Computed values

| formula | system | method | remark | result |
|---|---|---|---|---|
| bare W(110) | one impact of a neutral 5 eV Cl atom, incident along the normal, on a line that passes 0.87 Å from W at the top and 0.84 Å from W 2.1 Å below the top, slab at 0 K, depths below the host's highest atom, negative above it | r2SCAN molecular dynamics | one trajectory, not a mean | distance between the projectile and the closest atom at time 57.5 fs 2.33 Å; distance between the projectile and the closest atom at time 68.4 fs 2.49 Å; distance between the projectile and the closest atom at time 193.3 fs 2.30 Å; distance between the projectile and the closest atom at time 318.4 fs 3.12 Å; distance between the projectile and the closest atom at time 466.5 fs 3.89 Å; distance between the projectile and the closest atom at time 699.8 fs 3.83 Å |
| a-SiO2 with surface Si–CH3 groups (4.1 nm⁻²) | one impact of a neutral 25 eV Xe atom, incident along the normal, on a line that passes 0.98 Å from H 1.2 Å above the top and 1.54 Å from H 1.4 Å above the top, slab at 0 K, depths below the host's highest atom, negative above it | r2SCAN molecular dynamics | one trajectory, not a mean; a learned potential made the glass | distance between the projectile and the closest atom at time 77.5 fs 2.26 Å; distance between the projectile and the closest atom at time 226.7 fs 3.09 Å; distance between the projectile and the closest atom at time 437.9 fs 3.03 Å; distance between the projectile and the closest atom at time 639.8 fs 3.14 Å; distance between the projectile and the closest atom at time 882.4 fs 2.88 Å |
| unsupported monolayer graphene | one impact of a neutral 50 eV Ar atom, incident at 75° from the normal, on a line that passes 1.77 Å from C at the top and 1.39 Å from C at the top, slab at 0 K, depths below the host's highest atom, negative above it | r2SCAN molecular dynamics | one trajectory, not a mean | distance between the projectile and the closest atom at time 0.8 fs 3.50 Å; distance between the projectile and the closest atom at time 5 fs 3.38 Å; distance between the projectile and the closest atom at time 9.2 fs 3.17 Å; distance between the projectile and the closest atom at time 13.4 fs 3.07 Å; distance between the projectile and the closest atom at time 17.6 fs 2.96 Å; distance between the projectile and the closest atom at time 21.8 fs 2.73 Å |
| clean Si0.5Ge0.5(100) with the p(2×2) buckled-dimer reconstruction | one impact of a neutral 15 eV Ar atom, incident along the normal, aimed at a point 0.1 Å from the highest Si atom, on a line that passes 0.10 Å from Si 0.9 Å below the top and 1.97 Å from Ge 3.1 Å below the top, slab at 0 K, depths below the host's highest atom, negative above it | r2SCAN molecular dynamics | one trajectory, not a mean | distance between the projectile and the closest atom at time 61.9 fs 2.72 Å; distance between the projectile and the closest atom at time 84.9 fs 3.06 Å; distance between the projectile and the closest atom at time 126.9 fs 3.37 Å; distance between the projectile and the closest atom at time 168.9 fs 2.90 Å; distance between the projectile and the closest atom at time 210.9 fs 3.38 Å; distance between the projectile and the closest atom at time 252.9 fs 4.31 Å |